Computed values

[r²SCAN+rVV10] As2SeS2 (P21/c): E_form = -0.15 eV/atom
[r²SCAN with spin–orbit coupling] Pd5SnSi (P4/mmm) (remark: The undoped crystal's own electrons and holes change the coefficient by 10 μV/K or more up to 10²⁰ per cm³ at 300 K, up to 10²¹ at 600 K and up to 10²¹ at 900 K, and the second set's often at heavier doping and lower temperature too. Those values hang on the overlap, and on giving electrons and holes the same relaxation time): carrier concentration n = p in the undoped material at 300 K = 1.7e+21 per cm³, carrier concentration n = p in the undoped material at 600 K = 1.8e+21 per cm³, carrier concentration n = p in the undoped material at 900 K = 1.9e+21 per cm³
[r²SCAN with spin–orbit coupling] Ca3AsN (Pnma), holes: thermoelectric power (TEP) at 600 K with doping of 1e+18 per cubic centimetre = 566 μV/K, thermoelectric power (TEP) at 600 K with doping of 1e+19 per cubic centimetre = 371 μV/K, thermoelectric power (TEP) at 600 K with doping of 1e+20 per cubic centimetre = 196 μV/K, thermoelectric power (TEP) at 600 K with doping of 1e+21 per cubic centimetre = 71 μV/K
[DFT-r2SCAN] inverse spinel MgGa2O4 (Imma): Mg RMS displacement per axis at 0 K = 0.046 Å, Ga RMS displacement per axis at 0 K = 0.035 Å, O RMS displacement per axis at 0 K = 0.050 Å
[DFT-r2SCAN] Cu2ZnGeTe2S2 (Fmm2), at 300 K: frequency below which phonons contribute 50% of κL = 37 cm^-1, frequency below which phonons contribute 90% of κL = 63 cm^-1
[r²SCAN+rVV10] CdIn4Br6 (P4/mnc): average on-site IFC (Cd) = 74 N/m, average on-site IFC (In) = 22 N/m, average on-site IFC (Br) = 38 N/m
[DFT-r2SCAN] Li2B2S5 (Cmcm): vibrational Helmholtz free energy at 50 K = 64 meV/atom, vibrational Helmholtz free energy at 100 K = 62 meV/atom, vibrational Helmholtz free energy at 200 K = 50 meV/atom, vibrational Helmholtz free energy at 298 K = 30 meV/atom, vibrational Helmholtz free energy at 600 K = -67 meV/atom, vibrational Helmholtz free energy at 1000 K = -251 meV/atom
[DFT-r2SCAN] InCrO4F (C2/m) (remark: has imaginary modes): min. phonon freq. (imag. as negative) = -39 cm^-1, largest phonon frequency in the Brillouin zone = 1045 cm^-1, highest longitudinal-optic mode frequency at the Brillouin zone centre = 1044 cm^-1
[r²SCAN+rVV10] C12H22N2O2S2 (P-1): C-projected mean phonon frequency = 814 cm^-1, H-projected mean phonon frequency = 1677 cm^-1, O-projected mean phonon frequency = 480 cm^-1, N-projected mean phonon frequency = 793 cm^-1, S-projected mean phonon frequency = 270 cm^-1
[HSE06 with spin–orbit coupling] post-aragonite BaCO3, electrons in the conduction band: thermoelectric power (TEP) at 600 K with doping of 1e+18 per cubic centimetre = -827 μV/K, thermoelectric power (TEP) at 600 K with doping of 1e+19 per cubic centimetre = -629 μV/K, thermoelectric power (TEP) at 600 K with doping of 1e+20 per cubic centimetre = -430 μV/K, thermoelectric power (TEP) at 600 K with doping of 1e+21 per cubic centimetre = -235 μV/K
[DFT-r2SCAN] HoAgSe2 (I41md) (remark: has imaginary modes; without LO-TO splitting): highest Γ-point phonon frequency = 186 cm^-1
[r²SCAN+rVV10] Ca3AlSb3 (Pnma), at 600 K: κL along a = 0.96 W/m·K, κL along b = 1.4 W/m·K, κL along c = 0.65 W/m·K
[DFT-r2SCAN] rhombohedral perovskite LaAlO3: specific heat capacity at 300 K = 0.446 J/g·K
[DFT-r2SCAN] In3Al5O12 (Ia-3d): In RMS displacement per axis at 0 K = 0.034 Å, Al RMS displacement per axis at 0 K = 0.042 Å, O RMS displacement per axis at 0 K = 0.053 Å
[DFT-r2SCAN] SrAsO3 (P1): effective e33 along the optimum direction = 0.42 C m⁻², largest longitudinal piezoelectric modulus d = 15.3 pC/N, largest shear piezoelectric strain coefficient = 25.8 pC/N, absolute hydrostatic piezoelectric constant dh = 2.9 pC/N, largest longitudinal open-circuit electric field per unit uniaxial stress = 205 mV m/N, (k_t²)_max = 3.7 %
[r²SCAN with spin–orbit coupling] As2TeSe2 (C2/m), holes (remark: The undoped crystal's own electrons and holes change the coefficient by 10 μV/K or more up to 10¹⁸ per cm³ at 600 K and up to 10¹⁹ at 900 K, and the second set's often at heavier doping and lower temperature too. Those values, of which some even have their sign reversed, hang on the gap, and on giving electrons and holes the same relaxation time. r2SCAN usually makes a gap too narrow. HSE06 gives these bands a gap of 0.91 eV): thermoelectric power (TEP) at 900 K with doping of 1e+18 per cubic centimetre = -193 μV/K, thermoelectric power (TEP) at 900 K with doping of 1e+19 per cubic centimetre = 369 μV/K, thermoelectric power (TEP) at 900 K with doping of 1e+20 per cubic centimetre = 329 μV/K, thermoelectric power (TEP) at 900 K with doping of 1e+21 per cubic centimetre = 156 μV/K